Calculated properties

The ligand transfer F* + BBr3 → Br* + BFBr2, which hands Br to a top Hf atom (originally bonded to 6 F) on non-crystalline HfF₄ (surface unit cell of 1.39 nm²) was studied in ωB97M-V//r²SCAN+rVV10 (remark: not checked against measurements; one site of one small amorphous model), where its E_ads before reaction (negative = bound) equals -0.69 eV, its overall reaction energy, separated reactants to separated products equals -0.49 eV, its reaction energy to the adsorbed products, referenced to the separated reactants, excluding desorption equals -0.79 eV and its desorption energy (E_des) of the gas-phase product equals 0.30 eV.

The etch step (*N)2Si(OH)2 + H2O(g) → (*N)Si(OH)3 + *NH (H2O breaking the Si-N back bond, with a neighbouring group of the surface as the proton's relay; once the site has reacted with 1 H2O) on amorphous Si₃N₄ with NH₂ and NH surface densities of 4.3 and 4.3 nm⁻² (Si center, neighbors before reaction O (1.65 Å), O (1.66 Å), N (1.74 Å) and N (1.74 Å), scission of the 1.74 Å bond, 1.16 nm² cell) was studied in r²SCAN+rVV10 (remark: not checked against measurements; one patch of a glass that a learned potential made; one site of one small amorphous model; the surface is metastable, as it has a lower form), where its adsorption energy E_ads before reaction (negative = exothermic) equals -0.77 eV and its ΔE_rxn (separated reactants → product, best site found) equals -1.45 eV.

Within HSE06-D3(BJ)//r²SCAN+rVV10, the etch step (*C)3CH + H(g) → (*C)2CH2 + *C• (H• breaking the C-C back bond) on diamond(111) with one H on each top C atom (0.88 nm² supercell) (remark: not checked against measurements) is found to have an adsorption energy E_ads before reaction (negative = exothermic) of 0.00 eV and an energy of the product state with respect to the non-interacting reactants of 1.61 eV.

The etch step (*Si)2(*SiCl)SiCl + HCl(g) → (*Si)2SiCl2 + *SiHCl (HCl breaking the Si-Si dimer bond; doped with As; As in place of a subsurface Si, two bonds from the site) on Cl/Si(100)-(2×1) with Cl-Si-Si-Cl dimers (1.18 nm² supercell) was studied in r²SCAN+rVV10 (remark: not checked against measurements; a state is metallic, and so sensitive to the k-mesh), where its adsorption energy E_ads before reaction (negative = exothermic) equals -0.16 eV.

Within ωB97M-V//r²SCAN+rVV10, the reaction O-BEt2* + O3 → O-BEt(OOOEt)* (oxidant's insertion; following O-H* + BEt3 → O-BEt2* + C2H6; the grafted B is bonded to one O of the surface) on hydroxylated (101) surface of α-cristobalite SiO₂, 4.9 OH nm⁻², all single silanols (surface cell area 1.63 nm²) (remark: not checked against measurements; a state may be no true minimum; an electron probably moves on adsorption; the surface has already gained unpaired spins) is found to have an E_ads before reaction (negative = bound) of -0.40 eV.

The reaction O-H* + Mn(EtCp)2 → O-Mn(EtCp)* + EtCpH (first ligand exchange) on hydroxylated (0001) surface of α-Al₂O₃ with a bridging OH density of 15.3 nm⁻² (surface cell area 1.37 nm²) was studied in rev-vdW-DF2//r²SCAN+rVV10 (remark: not checked against measurements; the gas's spin state is unsure), where its E_ads before reaction (negative = bound) equals -1.24 eV, its reaction energy ΔE, separated reactants → separated products equals -0.71 eV, its energy of the separated products relative to the separated reactants, at the best site found equals -0.68 eV and its reaction energy to the adsorbed product state, referenced to the separated reactants, before desorption equals -1.46 eV.

Within HSE06-D3(BJ)//r²SCAN+rVV10, the ligand transfer F* + AlCl(CH3)2 → CH3* + AlFCl(CH3), which hands CH3 to a top Y atom (originally bonded to 3 O and 3 F) on F-terminated bixbyite Y₂O₃(111) (3.1 F nm⁻²) (surface unit cell of 1.94 nm²) (remark: not checked against measurements; the reagent may bind far more strongly at the surface's O) is found to have an E_ads before reaction (negative = bound) of -2.51 eV.

The etch step *HfBr + HBr(g) → *HfBr-Br + H (on 1 O), where Br is shared with Hf (HBr splitting its H-Br bond; once the site has reacted with 1 HBr) on pristine monoclinic HfO₂(1̄11) (surface unit cell of 1.31 nm²) was studied in ωB97M-V//r²SCAN+rVV10 (remark: not checked against measurements), where its E_ads before reaction (negative = bound) equals -0.65 eV.